Calculated properties

PBEsol run on CoCu intermetallic (#74) finished: theoretical energy gap = 0.00 eV